With r²SCAN+rVV10, we obtain for the band of the Si-O stretch of OH bonded to Si (mixed with the motion of the slab's own bonds; the lower in wavenumber of 2 such; one mode per cell) at the reacting site before the step O-HfI3* + H2O → O-HfI2(OH)* + HI (earlier: HfI4 binds at O-H and loses I as HI) on SiO$_{2}$(101) (α-cristobalite, 4.9 single silanols/nm²) (A$_{cell}$ = 1.6 nm²) (remark: not checked against measurements) an IR band intensity per simulation cell (electric field along the surface normal) of 18 km/mol.
With PBEsol, we obtain for the band of the rock of SiH3 bonded to N (mixed with the bend of NH bonded to two Si; one mode per cell) at the reacting site after the step N-H* + SiH3(NiPr2) → N-SiH3* + HNiPr2 on β-Si3N4(0001) with 6.0 NH2 and 6.0 NH per nm² (1.5 nm² cell) (remark: not checked against measurements; the product may have lower forms; rough, from few k-points) an in-plane infrared intensity I$_{x}$ + I$_{y}$ per cell of 69 km/mol.
With rev-vdW-DF2, we obtain for the band of the rock of SiH2 bonded to two Ge (one mode per cell) at the reacting site before the step SiH2* → SiH* + H* (bridging neighbouring atoms of two dimers in one row (Ge and Ge)) on Si(001)-2×1 with the top layer replaced by Ge, clean elsewhere (A$_{cell}$ = 2.4 nm²) (remark: not checked against measurements) an IR band intensity per simulation cell (electric field along the surface normal) of 0.7 km/mol.